Mn2O7Pt2 (space group Fd-3m, no. 227)
functional: r²SCAN+U
mean onsite force constant of the manganese atoms: 124 N/m
mean onsite force constant of the platinum atoms: 738 N/m
mean onsite force constant of the oxygen atoms: 244 N/m

half-Heusler RuSbTa
functional: r2SCAN meta-GGA
remark: signs depend on the cell's orientation
d14 coefficient: -14.6 pC/N